Computed values

intermetallic Fe₂Co₂Al [R3̄m], (0001)-oriented surface | DFT (r2SCAN) | surface energy: 2.74 J/m²
HfMn3 [P3m1], (01-11) surface | DFT (r2SCAN) | surface energy: 2.09 J/m²
YLiAsH [P4/nmm], (1 0 2)-oriented surface | r2SCAN+rVV10 | surface energy: 1.10 J/m²
tetragonal MoBaO₄, (0 0 1)-oriented surface | DFT (r2SCAN) | surface energy: 0.43 J/m²
intermetallic Hf₃Zn₅ [Cmcm], (0 1 1)-oriented surface | DFT (r2SCAN) | surface energy: 1.84 J/m²
LaAgNb2O7 [P4/mmm], (201) surface | DFT (r2SCAN) | surface energy: 0.80 J/m²
K2NaAlO3 [C2/m], (021) surface | DFT (r2SCAN) (remark: perhaps lowered by a distortion) | surface energy: 0.50 J/m²
In4SeS5 [Imma], (114) surface | DFT (r2SCAN) | surface energy: 0.45 J/m²